We ran AM05 on a neutral hydrogen interstitial defect in Sc3SiS2 in Immm, #71 (30-atom cell) and found that its electronic density of states near the Fermi level (within about 0.4 eV) is 0.342 states/eV per atom.

We ran HSE06 on a neutral vacant barium site in Ba4SrSn3O12 in Im-3m, #229 (40-atom cell) and found that its electronic density of states near the Fermi level (within about 0.4 eV) is 0.677 states/eV per atom.